DFT-r2SCAN run on KZn(BH4)3 (R3, rhombohedral) finished: static k value = 5.3
DFT-r2SCAN run on Mg2CdO3 (Cc, monoclinic) finished: static k value = 6.9
r²SCAN and r²SCAN+rVV10 run on BaDyCuTe3 (Cmcm, orthorhombic) finished: static k value = 15.8
DFT-r2SCAN run on SrCaSn2O6 (Pmn2_1, orthorhombic) finished: static k value = 15.8
r²SCAN+U and HSE06 run on AgFeP2O7 (P2_1/c, monoclinic) finished: static k value = 9.9
r²SCAN+U and HSE06 run on α-cobalt sulfate finished: static k value = 7.3
DFT-r2SCAN run on BaC2O2N2 (R-3c) finished: static k value = 8.0
DFT-r2SCAN run on calcium pyrovanadate (P-1, triclinic) finished: static k value = 13.6